Computed values

RPBE//rev-vdW-DF2 gives HCOOH* → HCO* + OH* on CO/Ru(0001) (CO precoverage = 5.9 nm⁻²) (supercell area of 1.02 nm²) a transition-state energy relative to that on the clean surface, both referenced to the gas phase of 0.46 eV.